First-principles data

4H-SiC, complex formed by B incorporated on the C sublattice and a vacant Si site (B_C–Va_Si), on the hexagonal site of Si and the quasi-cubic site of C, net spin 2 μB at charge -1 and 1 μB at charge -2
functional: HSE06
remark: the same atoms are lower as another defect; such values missed their lab check
emission bandwidth at 0 K for hole capture by a center of charge -2: 0.37 eV

amorphous HfO₂/monolayer WS₂ stack, O atom (bonded to 3 Hf at 1.99 to 2.08 Å; 4.4 Å from the defect's centre; 4.1 Å into the amorphous HfO2 from the other interface) at an O vacancy (charge 0; 6.2 Å into the amorphous HfO2 from the interface) in a stack
functional: r2SCAN ΔSCF on HSE06+D3(BJ) geometries
remark: atoms' shifts narrowly missed their lab check; one small model of the interface
O 1s CLS vs. the same atom with the defect absent: -0.04 eV